First-principles data

When orthorhombic CdMg3O4 (space group Pmm2) is calculated with DFT-PBEsol, the CBM effective mass is 0.29 mₑ.